Simulation summary

[r2SCAN+rVV10//rev-vdW-DF2] the reaction CH3NHCH2* → CH3NHCH* + H* on Ru(10-11) (remark: the same calculation in rev-vdW-DF2 missed its lab check): Ea from the adsorbed reactant = 0.36 eV
[optB88-vdW//rev-vdW-DF2] ring-opening reaction of cyclo[CCCH(O)CHCHCH]* to adsorbed CHCHCHCCCHO over Mo(110) (remark: the same calculation in rev-vdW-DF2 missed its lab check): Ea from the adsorbed reactant = 0.91 eV
[optB88-vdW//rev-vdW-DF2] surface reaction cyclo[CH₂CH₂CH₂CH₂CH₂CH₂](ads) → cyclo[CH₂CH₂CH₂CH₂CH₂CH](ads) + H(ads) on Rh(111) (remark: the same calculation in rev-vdW-DF2 missed its lab check): Ea from the adsorbed reactant = 0.74 eV, TS energy vs. gas-phase reactant = -0.09 eV
[RPBE//rev-vdW-DF2] CH₄* → CH₃* + H* on Ir(111) precovered with 7.8 × 10¹⁴ CH₃ cm⁻², supercell area of 1.03 nm² (remark: the barrier may be too high, as the path starts above the reactants' lowest state): Ea from the adsorbed reactant = 2.68 eV, transition-state energy relative to the separately adsorbed products = 0.57 eV, TS energy vs. gas-phase reactant = 2.72 eV, transition-state destabilisation relative to the clean surface, both energies referenced to the gas (positive = less stable) = 1.72 eV